We ran r2SCAN+DMFT at 600 K with a fixed double counting on cubic Mn₃SnH (Pm3̄m, cubic) and found that its electron thermal conductivity at 600 K from dynamical mean-field theory is 6.22 W m⁻¹ K⁻¹.
When FeSi (Pm-3m) is calculated with r2SCAN+DMFT at 600 K with a fixed double counting (remark: with mostly assumed scattering), the electron thermal conductivity at 600 K from dynamical mean-field theory is 20.7 W m⁻¹ K⁻¹.